- cubic Au3AsSe4 (P-43m): hybrid DFT (HSE06) theoretical band gap 0.0 eV
- orthorhombic Rh3PtAl4 (Pmmm): DFT (r2SCAN) theoretical band gap 0.0 eV
- monoclinic Be2ZnCd2SSe4 (Cc), P1 configuration, 58% heteroatomic pairs: DFT (r2SCAN) theoretical band gap 2.1 eV
- monoclinic CdClI (P2_1/m), +3.6% strain along [001], no Poisson relaxation: HSE06+D3 theoretical band gap 3.3 eV
- stannite Cu2ZnSiTe4 (I-42m), (110) in-plane biaxial strain of +1.5%: DFT (PBEsol) theoretical band gap 0.0 eV; vs expt.: unstrained Cu2ZnSiTe4 (tetragonal, I-42m): band gap = 1.47 eV
- tetragonal Sc4Au3Zn (P4/mmm): hybrid DFT (HSE06) theoretical band gap 0.0 eV
- PbCl2-type SnCl2: GW (G₀W₀@LDA) theoretical band gap 4.0 eV; vs expt.: band gap = 3.9 eV
- orthorhombic ZnAl2O4 (Cmcm): rMGGAC theoretical band gap 4.5 eV